Calculated properties

| crystal | system | method | remark | log10 of the probability of reaction per impinging gas molecule at 300 °C, provided the layer does not block it |
|---|---|---|---|---|
| HCN* → CH* + N* on Ru(0001) precovered with 5.9 N/nm² | slab area 1.02 × 10⁻¹⁴ cm² per cell | harmonic transition-state theory on RPBE//rev-vdW-DF2 | the barrier may be too high, as the path starts above the reactants' lowest state; any barrier to entering the layer is left out | -11.1 |
| the reaction MoO2Cl2* → MoO2Cl* + Cl* on Mo(110) precovered with 5.3 Cl per nm² | 1.12 nm² cell | harmonic transition-state theory on r2SCAN+rVV10//rev-vdW-DF2 | the same calculation in rev-vdW-DF2 missed its lab check on clean surfaces' barriers; the layer rearranges into a higher form than its reference, and a lower one may exist; may be too fast, as any rise to the separated fragments isn't counted | 0.0 |
| the reaction Rh(C2H4)2(Cp)* → Rh(C2H4)(Cp)* + C2H4* on Rh(111) precovered with 1.3 (Cp) per nm² | 1.57 nm² cell | harmonic transition-state theory on r2SCAN+rVV10//rev-vdW-DF2 | the same calculation in rev-vdW-DF2 missed its lab check on clean surfaces' barriers; any barrier to entering the layer is left out; the slab's lower magnetic state isn't used; may be too fast, as any rise to the separated fragments isn't counted | -0.2 |